Calculated properties

Q: What does a calculation of effective masses (r²SCAN on HSE06's structure, without spin-orbit coupling) give for LiCaAs (Pnma, orthorhombic)?
A: The direction-averaged hole mass is 0.44 m0, the DOS effective mass of electrons mde is 1.33 m0, the electron effective mass in the lightest direction is 0.36 m0, the largest principal value of the conduction-band effective mass tensor is 1.29 m0, the energy of the next band above the CBM at the same k-point, relative to the CBM is 0.53 eV and the m*_DOS,h is 0.51 m0.